First-principles data

[PBEsol+DMFT at 600 K with a fixed double counting, paramagnetic] C3Cr2Nb2 (R-3m, rhombohedral), double counting: fixed, bands: pbesol, kelvin: 600: energy gap from paramagnetic DMFT = 0.0 eV, DMFT quasiparticle mass enhancement m*/m_b = 1.64, DMFT Sommerfeld coefficient C_el/T per formula unit = 15.5 mJ/(mol K²), largest long-lived local moment along one axis in paramagnetic DMFT = 0.66 Bohr magnetons, max. local √⟨m_z²⟩ (DMFT) = 2.13 Bohr magnetons